Computed values

formula, space group, functional, remark, result, experiment
YBiSn2O7, Imma, HSE06 hybrid DFT, -, computed minimum vertical gap between the valence and conduction bands 4.19 eV; computed Eg^SOC 3.68 eV, -
ordered Mg₀.₂₅Cd₀.₂₅Zn₀.₅Se, I-42m, HSE06 hybrid DFT, -, computed minimum vertical gap between the valence and conduction bands 2.43 eV, -
InZn₂AgTe₄, I-42m, HSE06 hybrid DFT, -, computed minimum vertical gap between the valence and conduction bands 1.47 eV; crystal density 5.69 g/cc; energy above the convex hull of competing phases 9 meV/atom, -
CaSnO3, R-3, HSE06 hybrid DFT, -, computed minimum vertical gap between the valence and conduction bands 5.08 eV, -
WScO₄, P2/c, r2SCAN+U, -, computed minimum vertical gap between the valence and conduction bands 1.62 eV, -
Sn₂CdBeAs₄, I-42m, HSE06 hybrid DFT, -, computed minimum vertical gap between the valence and conduction bands 0.67 eV, -
AlZnPS, R3m, HSE06 hybrid DFT, -, computed minimum vertical gap between the valence and conduction bands 3.13 eV, -
GaScO₃, P6₃cm, HSE06 hybrid DFT, -, computed minimum vertical gap between the valence and conduction bands 5.16 eV, -
Li4Ni3Fe(PO4)4, Pm, r2SCAN+U, -, computed minimum vertical gap between the valence and conduction bands 2.59 eV, -
PaBa₂O₄, Pbam, HSE06 hybrid DFT, -, computed minimum vertical gap between the valence and conduction bands 0.34 eV, -
Ga₂SiO₅, Pnnm, HSE06 hybrid DFT, -, computed minimum vertical gap between the valence and conduction bands 5.41 eV; computed Eg^SOC 5.41 eV; crystal density 4.40 g/cc; energy above the convex hull of competing phases 17 meV/atom, -
USrBa₂O₆, P2₁/c, HSE06 hybrid DFT, -, computed minimum vertical gap between the valence and conduction bands 4.20 eV, -
InLiSi₂O₆ pyroxene, -, HSE06 hybrid DFT, -, computed minimum vertical gap between the valence and conduction bands 5.82 eV; computed Eg^SOC 5.68 eV; crystal density 4.02 g/cc; energy above the convex hull of competing phases 5 meV/atom, -
kesterite ZnAg₂GeS₄, -, HSE06 hybrid DFT, -, computed minimum vertical gap between the valence and conduction bands 2.16 eV, "ZnAg2GeS4 (tetragonal, I-42m): band gap 2.5 eV"
scheelite-type MoEuO₄, -, r2SCANh, -, computed minimum vertical gap between the valence and conduction bands 0.68 eV; computed Eg^SOC 0.62 eV; crystal density 6.10 g/cc; energy above the convex hull of competing phases -93 meV/atom, -
Cu2CdIn2Se5, C2221, HSE06 hybrid DFT, -, computed minimum vertical gap between the valence and conduction bands 0.82 eV, -
rock-salt MgS, -, HSE06 hybrid DFT, -, computed minimum vertical gap between the valence and conduction bands 4.89 eV, -
In₂MgS₄, P4₁22, HSEsol, -, computed minimum vertical gap between the valence and conduction bands 2.25 eV; crystal density 4.20 g/cc; energy above the convex hull of competing phases -7 meV/atom, "In2MgS4 (spinel, Fd-3m): density 4.132 g/cm³ (X-ray density)"
MnCd₃Te₄, Pmm2, HSE06 hybrid DFT, -, computed minimum vertical gap between the valence and conduction bands 1.93 eV; computed Eg^SOC 1.72 eV, -
ZrPbO₄, I4₁/a, HSE06 hybrid DFT, -, computed minimum vertical gap between the valence and conduction bands 3.03 eV, -
Cu₂SiTe₃, Cc, r2SCANh, -, computed minimum vertical gap between the valence and conduction bands 1.02 eV; computed Eg^SOC 0.77 eV; crystal density 5.74 g/cc; energy above the convex hull of competing phases 7 meV/atom, Cu2SiTe3 (phase not stated): density 5.69 g/cm³ (X-ray density from lattice parameters)
CdCu₂SiTeS₃, Cm, HSE06 hybrid DFT, -, computed minimum vertical gap between the valence and conduction bands 1.83 eV, -
HfCs₂S₃, Cmcm, HSE06 hybrid DFT, -, computed minimum vertical gap between the valence and conduction bands 3.00 eV; crystal density 4.40 g/cc; energy above the convex hull of competing phases -74 meV/atom, -
Cs2Te5, Cmcm, HSEsol, -, computed minimum vertical gap between the valence and conduction bands 0.91 eV; computed Eg^SOC 0.82 eV; crystal density 5.23 g/cc; energy above the convex hull of competing phases -8 meV/atom, -
Zn₂SrAs₂, P-3m1, HSE06 hybrid DFT, -, computed minimum vertical gap between the valence and conduction bands 1.15 eV; computed Eg^SOC 1.04 eV, -
CuErLi₂Br₆, C2, HSEsol, 4f levels left out, computed minimum vertical gap between the valence and conduction bands 4.37 eV; computed Eg^SOC 4.17 eV, -
CdCu₂GeTe₂Se₂, C2, HSE06 hybrid DFT, -, computed minimum vertical gap between the valence and conduction bands 0.79 eV, -
ordered Mg₀.₅Hg₀.₅Se, Pmn2₁, HSE06 hybrid DFT, -, computed minimum vertical gap between the valence and conduction bands 1.33 eV; computed Eg^SOC 1.26 eV, -
strontianite (SrCO3), Pnma, HSE06 hybrid DFT, -, computed minimum vertical gap between the valence and conduction bands 6.50 eV; crystal density 3.74 g/cc; energy above the convex hull of competing phases -461 meV/atom, "density 3.7 g/cm³ (strontianite, 298 K)"
ordered Sb₂Te₁.₅S₁.₅, Pmc2₁, HSE06+D3, -, computed minimum vertical gap between the valence and conduction bands 0.80 eV; computed Eg^SOC 0.54 eV; crystal density 6.08 g/cc; energy above the convex hull of competing phases 44 meV/atom, -
Al₂TeS₂, I4₁md, HSE06 hybrid DFT, -, computed minimum vertical gap between the valence and conduction bands 3.70 eV; computed Eg^SOC 3.48 eV; crystal density 3.17 g/cc; energy above the convex hull of competing phases -13 meV/atom, -
CdSbS₂Cl, Pnma, HSE06+D3, -, computed minimum vertical gap between the valence and conduction bands 2.61 eV; crystal density 4.94 g/cc; energy above the convex hull of competing phases -18 meV/atom, -